First-principles data

With Boltzmann transport with scattering in proportion to the density of states (r2SCAN's bands fitted to HSE06's, with spin-orbit coupling), we obtain for trigonal cadmium selenide (CdSe) [P3₂21] a p-type Seebeck coefficient S (p = 10²¹ cm⁻³, T = 600 K, τ⁻¹ ∝ DOS) of 77 uV/K.